Calculated properties

Calculations on polar orthorhombic (Pca21) Hf₀.₅Zr₀.₅O₂ ((001) film, +3% biaxial strain, one Hf₁₆Zr₁₆O₆₄ SQS) with LDA (remark: not checked against measurements) yield an average clamped static dielectric constant of 26.3, a static dielectric constant normal to the film at fixed strain of 25.8, a one third of the trace of the optical dielectric tensor of 5.33, a clamped static relative permittivity along a (long axis) of 22.2, a static dielectric constant along b at fixed strain of 31.0 and an εc at fixed strain (static, polar axis) of 25.8.

With r²SCAN, we obtain for polar orthorhombic (Pca21) ZrO2 with S on 6.25% of the anion sites (stress-free, Zr32O60S4 cell) an average clamped static dielectric constant of 29.5, a clamped static relative permittivity along a (long axis) of 24.7, a static dielectric constant along b at fixed strain of 29.4 and an εc at fixed strain (static, polar axis) of 34.3.

Calculations on rutile-phase TiO₂ with 3 gallium substituted for titanium and 1 interstitial gallium for every 12 formula units (lowest-energy ordering found, stress-free lattice, symmetry P1, ideal rutile axes chosen so that a ≤ b, single domain, mechanically clamped response at 0 K) with PBEsol (remark: the same calculation in r2SCAN+rVV10 missed its lab check; the rutile cell can't hold a distortion that may lower it; undoped rutile TiO2 comes out much too soft) yield a directionally averaged static relative permittivity εr of 66.6, an εs along a of 54.6, an εb(0) of 52.9 and a total (ionic + electronic) dielectric constant in the c direction of 92.4.

Calculations on polar Pca2₁ HfO₂ containing In on 12.5% of cation sites together with compensating O-site vacancies on 3.12% of O sites (fully relaxed Hf₂₈In₄O₆₂ supercell, one special quasi-random structure) with LDA yield an average clamped static dielectric constant of 20.9, a clamped static relative permittivity along a (long axis) of 18.8, a static dielectric constant along b at fixed strain of 21.4 and an εc at fixed strain (static, polar axis) of 22.4.

With HSE06, we obtain for tetragonal ZrO₂ (P42/nmc) (unstrained) (remark: the same calculation in r2SCAN+rVV10 missed its lab check) an average clamped static dielectric constant of 52.3, a smallest principal component of the clamped static dielectric tensor of 18.3, a second-largest principal static permittivity at constant strain of 69.3 and a largest principal static relative permittivity ε^S of 69.3.

Calculations on Al-doped tetragonal (P42/nmc) ZrO₂ with Al on 6.25% of cation sites and compensating vacancies on 1.56% of O sites (fully relaxed Zr₃₀Al₂O₆₃ supercell, one special quasi-random structure) with HSE06 (remark: the same calculation in r2SCAN+rVV10 missed its lab check) yield an average clamped static dielectric constant of 45.4, a smallest principal component of the clamped static dielectric tensor of 19.2, a second-largest principal static permittivity at constant strain of 43.7 and a largest principal static relative permittivity ε^S of 73.4.

Calculations on polar orthorhombic (Pca21) HfO2 with Si on 3.12% of the cation sites and uncompensated vacancies on 1.56% of the O sites (stress-free, one quasi-random Hf31SiO63 cell) with r²SCAN (remark: not checked against measurements) yield an average clamped static dielectric constant of 22.4, a one third of the trace of the optical dielectric tensor of 4.84, a clamped static relative permittivity along a (long axis) of 19.5, a static dielectric constant along b at fixed strain of 24.9 and an εc at fixed strain (static, polar axis) of 22.7.

With LDA, we obtain for vacancy-compensated Al-doped Pca2₁ HfO₂ (Al on 12.5% of cation sites, vacancies on 3.12% of O sites) with the dopants filling adjacent cation planes normal to b in turn (variable-cell relaxation to zero stress, Hf₂₈Al₄O₆₂ supercell) an average clamped static dielectric constant of 21.1, a clamped static relative permittivity along a (long axis) of 19.5, a static dielectric constant along b at fixed strain of 21.0 and an εc at fixed strain (static, polar axis) of 22.8.

With PBEsol, we obtain for rutile TiO2 with 2 Al for Ti and 1 O vacancy in 8 formula units (lowest arrangement found, (100) film at -2% biaxial strain, space group P1, the ideal rutile cell's axes, single domain at 0 K and fixed strain) (remark: the same calculation in r2SCAN+rVV10 missed its lab check; undoped rutile TiO2 comes out much too soft) a directionally averaged static relative permittivity εr of 39.7, a static out-of-plane permittivity of 30.7, an εs along a of 30.8, an εb(0) of 27.7 and a total (ionic + electronic) dielectric constant in the c direction of 60.7.

With HSE06, we obtain for Hf₀.₇₅Zr₀.₂₅O₂ with the monoclinic P21/c structure, Al acceptors on 12.5% of the cation sublattice, O-site vacancies (3.12%) providing charge compensation (fully relaxed Hf₂₁Zr₇Al₄O₆₂ supercell, one special quasi-random structure) an average clamped static dielectric constant of 17.4, a smallest principal component of the clamped static dielectric tensor of 14.7, a second-largest principal static permittivity at constant strain of 18.0 and a largest principal static relative permittivity ε^S of 19.5.

Calculations on tetragonal (P42/nmc) ZrO2 with Sn on 12.5% of the cation sites (stress-free, one quasi-random Zr28Sn4O64 cell) with LDA (remark: the same calculation in r2SCAN+rVV10 missed its lab check; functionals disagree widely) yield an average clamped static dielectric constant of 48.5, a smallest principal component of the clamped static dielectric tensor of 24.7, a second-largest principal static permittivity at constant strain of 57.1 and a largest principal static relative permittivity ε^S of 63.7.

With r2SCAN+rVV10, we obtain for tetragonal (P42/nmc) ZrO2 with Sn on 25% of the cation sites (stress-free, one quasi-random Zr24Sn8O64 cell) (remark: this method missed its lab check; the tetragonal cell is distorted, and is tetragonal only on average; linear only in small fields) an average clamped static dielectric constant of 43.8, a smallest principal component of the clamped static dielectric tensor of 17.8, a second-largest principal static permittivity at constant strain of 47.4 and a largest principal static relative permittivity ε^S of 66.2.

Calculations on TiO₂ (rutile phase, 8-f.u. supercell, 1 Ti replaced with Si) (stress-free, space group C2/m, the ideal rutile cell's axes a ≤ b, single domain at 0 K and fixed strain) with r2SCAN+rVV10 with PBEsol's Born charges and ε∞ (remark: this method missed its lab check; undoped rutile TiO2 comes out much too soft) yield a directionally averaged static relative permittivity εr of 96.2, an εs along a of 85.2, an εb(0) of 85.2 and a total (ionic + electronic) dielectric constant in the c direction of 118.

Calculations on Al/Ta co-substituted Pca2₁ Hf₀.₅Zr₀.₅O₂ (Al on 6.25% of cation sites, Ta on 6.25% of cation sites) (fully relaxed Hf₁₄Zr₁₄Al₂Ta₂O₆₄ supercell, one special quasi-random structure) with r²SCAN yield an average clamped static dielectric constant of 24.8, a clamped static relative permittivity along a (long axis) of 20.1, a static dielectric constant along b at fixed strain of 27.2 and an εc at fixed strain (static, polar axis) of 27.0.

Calculations on perovskite-phase SrZrO₃ (0% biaxial strain in the (001) film plane, Pnma symmetry, pseudocubic axes a ≤ b, one domain, cell shape and volume fixed, 0 K) with LDA (remark: not checked against measurements) yield a directionally averaged static relative permittivity εr of 33.5, a static out-of-plane permittivity of 32.7, an εs along a of 31.7, an εb(0) of 36.1 and a total (ionic + electronic) dielectric constant in the c direction of 32.8.

Calculations on Al-doped tetragonal (P42/nmc) Hf₀.₅Zr₀.₅O₂ with Al on 6.25% of cation sites and compensating vacancies on 1.56% of O sites (coherent with the (001) plane of the polar phase at 0% biaxial strain, in its own most stable orientation, one SQS supercell (Hf₁₅Zr₁₅Al₂O₆₃)) with r²SCAN (remark: the same calculation in r2SCAN+rVV10 missed its lab check; the tetragonal cell is distorted, and is tetragonal only on average; functionals disagree widely) yield an average clamped static dielectric constant of 27.4, a strain-clamped static relative permittivity normal to the film, fourfold axis perpendicular to the film normal of 33.8, a smallest principal component of the clamped static dielectric tensor of 18.0, a second-largest principal static permittivity at constant strain of 29.7 and a largest principal static relative permittivity ε^S of 34.6.

With LDA, we obtain for La-doped tetragonal (P42/nmc) HfO₂ with La on 6.25% of cation sites and compensating vacancies on 1.56% of O sites (coherent with the (111) plane of the polar phase at -1% biaxial strain, in its own most stable orientation, one SQS supercell (Hf₃₀La₂O₆₃)) (remark: the same calculation in r2SCAN+rVV10 missed its lab check; the tetragonal cell is distorted, and is tetragonal only on average) an average clamped static dielectric constant of 33.5, an out-of-plane static dielectric constant (constant strain, fourfold axis ~55° from the surface normal) of 39.2, a smallest principal component of the clamped static dielectric tensor of 23.9, a second-largest principal static permittivity at constant strain of 29.9 and a largest principal static relative permittivity ε^S of 46.8.

Calculations on Ge-doped monoclinic ZrO₂ (P21/c) with 6.25% of cation sites substituted (coherent with the (001) plane of the polar phase at +3% biaxial strain, in its own most stable orientation, one SQS supercell (Zr₃₀Ge₂O₆₄)) with r2SCAN+rVV10 (remark: not checked against measurements) yield an average clamped static dielectric constant of 19.8, an εzz(0) at fixed strain, z along the film normal, long and twofold axes perpendicular to z of 21.7, a one third of the trace of the optical dielectric tensor of 4.82, a smallest principal component of the clamped static dielectric tensor of 16.9, a second-largest principal static permittivity at constant strain of 20.8 and a largest principal static relative permittivity ε^S of 21.8.

With PBEsol, we obtain for Al-doped tetragonal (P42/nmc) HfO₂ with Al on 6.25% of cation sites and compensating vacancies on 1.56% of O sites (coherent with the (111) plane of the polar phase at -3% biaxial strain, in its own most stable orientation, one SQS supercell (Hf₃₀Al₂O₆₃)) (remark: the same calculation in r2SCAN+rVV10 missed its lab check; the tetragonal cell is distorted, and is tetragonal only on average) an average clamped static dielectric constant of 21.6, an out-of-plane static dielectric constant (constant strain, fourfold axis ~55° from the surface normal) of 20.7, a smallest principal component of the clamped static dielectric tensor of 17.6, a second-largest principal static permittivity at constant strain of 20.8 and a largest principal static relative permittivity ε^S of 26.3.

With r2SCAN+rVV10, we obtain for tetragonal HfO₂ (P42/nmc) (+3% biaxial strain relative to the polar phase's (011) plane, lowest-energy orientation for this phase) (remark: this method missed its lab check; the tetragonal cell is distorted, and is tetragonal only on average) an average clamped static dielectric constant of 25.0, a strain-clamped static relative permittivity normal to the film, fourfold axis perpendicular to the film normal of 31.2, a smallest principal component of the clamped static dielectric tensor of 18.3, a second-largest principal static permittivity at constant strain of 25.4 and a largest principal static relative permittivity ε^S of 31.2.

Calculations on Sr/Ta co-substituted Pca2₁ ZrO₂ (Sr on 3.12% of cation sites, Ta on 6.25% of cation sites) (fully relaxed Zr₂₉Ta₂SrO₆₄ supercell, one special quasi-random structure) with LDA yield an average clamped static dielectric constant of 25.0, a clamped static relative permittivity along a (long axis) of 21.9, a static dielectric constant along b at fixed strain of 27.7 and an εc at fixed strain (static, polar axis) of 25.6.

Calculations on polar orthorhombic (Pca21) ZrO2 with Sn on 18.8% of the cation sites (stress-free, one quasi-random Zr26Sn6O64 cell) with LDA yield an average clamped static dielectric constant of 24.6, a clamped static relative permittivity along a (long axis) of 20.1, a static dielectric constant along b at fixed strain of 25.8 and an εc at fixed strain (static, polar axis) of 27.8.

With r2SCAN+rVV10 with PBEsol's Born charges and ε∞, we obtain for rutile-phase TiO₂ containing 1 Gd and 1 Ta in place of Ti atoms per 8 formula units (lowest-energy ordering found, stress-free lattice, symmetry P1, ideal rutile axes chosen so that a ≤ b, single domain, mechanically clamped response at 0 K) (remark: this method missed its lab check; the cell is polar, so this may be a frozen ferroelectric's response; undoped rutile TiO2 comes out much too soft) a directionally averaged static relative permittivity εr of 101, an εs along a of 91.5, an εb(0) of 118 and a total (ionic + electronic) dielectric constant in the c direction of 92.7.

Calculations on t-phase (P42/nmc) Hf₀.₅Zr₀.₅O₂ with Gd and Ce dopants on 12.5% and 6.25% of the cation sites and compensating vacancies on 3.12% of the O sublattice (fully relaxed Hf₁₃Zr₁₃Gd₄Ce₂O₆₂ supercell, one special quasi-random structure) with HSE06 (remark: the same calculation in r2SCAN+rVV10 missed its lab check; the tetragonal cell is distorted, and is tetragonal only on average; nearer to cubic than to tetragonal) yield an average clamped static dielectric constant of 28.1, a smallest principal component of the clamped static dielectric tensor of 26.3, a second-largest principal static permittivity at constant strain of 28.1 and a largest principal static relative permittivity ε^S of 29.8.